formula & symmetry & system & theory & remark & formation energy [eV] \\
\hline
InGaSeTe & P3m1 & neutral Ga-on-In antisite (site 3 of 3), 36-atom cell, from the pure elements & r2SCAN+D4 & - & 0.05 \\
hexagonal Mo1 S6 Te2 W3 & P-6m2, hexagonal & neutral vacancy on the sulfur sublattice (site 3 of 3), 36-atom host supercell, chemical potentials taken from the elemental phases & GAM & doubtful: it includes the strain energy of another functional's geometry & 2.29 \\
triclinic Mo1 Nb2 Se8 W1 & P1, triclinic & neutral vacancy on the niobium sublattice (site 1 of 2), 24-atom host supercell, chemical potentials taken from the elemental phases & hybrid DFT (HSE06) & doubtful: it includes the strain energy of another functional's geometry & 5.48 \\
CaRu2C2 & I4/mmm & neutral Ca-on-Ru antisite, 25-atom cell, from the pure elements & mBEEF & doubtful: it includes the strain energy of another functional's geometry & 1.72 \\
triclinic Ge11 Sn5 & P1, triclinic & neutral vacancy on the tin sublattice (site 1 of 5), Ge-rich case, periodic cell with 48 atoms & hybrid DFT (HSE06) & doubtful: it includes the strain energy of another functional's geometry & 0.76 \\
orthorhombic Ge1 Hf1 N4 Si1 & I2_12_12_1, orthorhombic & neutral vacancy on the germanium sublattice, 28-atom host supercell, chemical potentials taken from the elemental phases & PET-OMat-S (machine-learned potential) & doubtful: the cell, or its vacuum, may be too small for this result & 5.06 \\
TcCl3 & C2/m & neutral Cl-on-Tc antisite, 32-atom cell, Cl-rich & r2SCAN+SOC & doubtful: it includes the strain energy of another functional's geometry & -0.14 \\
tetragonal Ag1 Au1 Ba1 Ge2 & I-4m2, tetragonal & neutral vacancy on the gold sublattice, 25-atom host supercell, chemical potentials taken from the elemental phases & hybrid DFT (HSE06) & doubtful: it includes the strain energy of another functional's geometry & 1.23 \\